Computed values

Ti3GaN (Cmcm) by DFT-r2SCAN → elastic modulus c$_{11}$ 319 GPa, elastic modulus c$_{12}$ 104 GPa, elastic modulus c$_{13}$ 109 GPa, elastic modulus c$_{22}$ 245 GPa, elastic modulus c$_{23}$ 101 GPa, elastic modulus c$_{33}$ 323 GPa